Calculated properties

cesium scandium chloride (CsScCl₄) (space group P4₂/nmc), +2% biaxial strain in the (001) plane / PBEsol / hole effective mass (harmonic mean over directions) 2.132 mₑ
scandium indium aluminum oxide (ScInAl₂O₆) (space group R3), -2% biaxial strain in the (10-10) plane / PBEsol (remark: doubtful) / hole effective mass (harmonic mean over directions) 1.032 mₑ
ordered Ge₀.₅Si₀.₅O₂ (space group Cmmm), at 6 GPa / PBE / hole effective mass (harmonic mean over directions) 1.285 mₑ
WSe₃ (tungsten triselenide) (space group Pbca) / PBE / hole effective mass (harmonic mean over directions) 0.684 mₑ / Γ-point frequency of the computational cell's topmost phonon branch 346.7 cm-1
Ba₂CaWO₆ (barium calcium tungstate) (space group I4/m), +1.2% biaxial strain in the (110) plane / GLLB-SC (remark: doubtful) / hole effective mass (harmonic mean over directions) 8.279 mₑ
cubic barium titanate / PBE (remark: doubtful) / hole effective mass (harmonic mean over directions) 1.173 mₑ
ordered Mg₀.₂₅Cd₀.₅Zn₀.₂₅S (space group P3m1) / r²SCAN+D3(BJ) / hole effective mass (harmonic mean over directions) 0.515 mₑ
PbI₂ (lead iodide), ultrathin sheet / r2SCAN / hole effective mass (harmonic mean over directions) 1.269 mₑ / in-plane ⟨Y2D⟩ 14.62 N/m
GeSnO2 (space group P4mm) / LDA / hole effective mass (harmonic mean over directions) 1.072 mₑ
ordered In₀.₄Ga₀.₆N (space group C2) / LDA / hole effective mass (harmonic mean over directions) 0.208 mₑ
potassium lanthanum tin oxide (KLaSn₂O₆) (space group Pmm2) / r2SCAN (remark: doubtful) / hole effective mass (harmonic mean over directions) 1.918 mₑ
K₂TeBr₆ (potassium hexabromotellurate) (space group Fm3̄m), at 2 GPa / r2SCAN / hole effective mass (harmonic mean over directions) 1.247 mₑ
ordered AlP₀.₂₅As₀.₇₅ (space group Amm2) / r²SCAN+rVV10 / hole effective mass (harmonic mean over directions) 0.286 mₑ / modulus of rigidity (Hill average) 46.23 GPa / modulus of elasticity (Hill average) 116.5 GPa / Poisson's ratio νH in the Hill approximation 0.260 / empirically estimated Vickers hardness 6.980 GPa
indium gallium aluminum phosphide (InGaAlP₃) (space group Cm) / PBE+D3 / hole effective mass (harmonic mean over directions) 0.284 mₑ
Li₂HfF₆ (lithium hexafluorohafnate) (space group P3̄1m) / WC (remark: doubtful) / hole effective mass (harmonic mean over directions) 2.119 mₑ
ordered In₀.₇₅Ga₀.₂₅Se (space group P3m1), +1% uniaxial strain along [0001], other dimensions held / r²SCAN+D3(BJ) / hole effective mass (harmonic mean over directions) 0.229 mₑ